HISS gives amorphous InGaZnO4 (quenching rate = 270 K/ps) with one O atom replaced by N (at an O site originally bonded to Ga at 1.88 Å, In at 2.08 Å, Zn at 2.28 Å, In at 2.36 Å) (remark: a learned potential made the glass; not checked against measurements, and a related check on crystals missed; one site in one model; includes a lasting rearrangement of the glass) a transition level below conduction band (+1/-1) of 1.65 eV and a transition level above valence band (+1/-1) of 1.86 eV.

DFT-r2SCAN predicts that N_O in a-Ga2O3 (at an O site originally bonded to Ga at 1.79 Å, Ga at 1.86 Å, Ga at 1.98 Å) (remark: a learned potential made the glass; not checked against measurements, and a related check on crystals missed; the RPA puts such levels lower in energy; one site in one model) has a transition level below conduction band (+1/-1) of 1.52 eV.

DD-PBE0 predicts that interstitial O2 in amorphous In-Zn-O (In:Zn = 1:1) (at a site beside a void where it rests at charge 0 as a triplet O2 molecule, with O bonded to no metal, and O bonded to no metal) (remark: a learned potential made the glass; not checked against measurements, and a related check on crystals missed; one site in one model) has a transition level below conduction band (0/-2) of 0.52 eV, a transition level below conduction band (0/-1) of 0.77 eV and a transition level below conduction band (-1/-2) of 0.28 eV.

HISS predicts that an interstitial O2 molecule in 10:1:1 amorphous In-Ga-Zn oxide (ratio In:Ga:Zn) (at a site beside a void where it rests at charge 0 as a triplet O2 molecule, with O bonded to In at 2.61 Å, and O bonded to Zn at 2.40 Å) (remark: a learned potential made the glass; not checked against measurements, and a related check on crystals missed; one site in one model) has a transition level below conduction band (0/-2) of 0.97 eV, a transition level below conduction band (0/-1) of 1.05 eV and a transition level below conduction band (-1/-2) of 0.90 eV.

HISS gives N on O's site in amorphous In-Ga-Zn oxide (In:Ga:Zn = 1:2:1) (at an O site originally bonded to Ga at 1.82 Å, Ga at 1.90 Å, In at 2.20 Å) (remark: a learned potential made the glass; not checked against measurements, and a related check on crystals missed; a single hole may be bound too weakly; one site in one model) a transition level below conduction band (+1/0) of 1.57 eV, a transition level below conduction band (0/-1) of 1.30 eV, a transition level above valence band (+1/0) of 2.14 eV and a transition level above valence band (0/-1) of 2.42 eV.

HISS predicts that amorphous indium zinc oxide (5:1 In:Zn) with one O replaced by N (at an O site originally bonded to Zn at 2.07 Å, In at 2.16 Å, In at 2.19 Å, In at 2.33 Å) (remark: a learned potential made the glass; not checked against measurements, and a related check on crystals missed; one site in one model; includes a lasting rearrangement of the glass) has a transition level below conduction band (+1/-1) of 0.84 eV and a transition level above valence band (+1/-1) of 1.96 eV.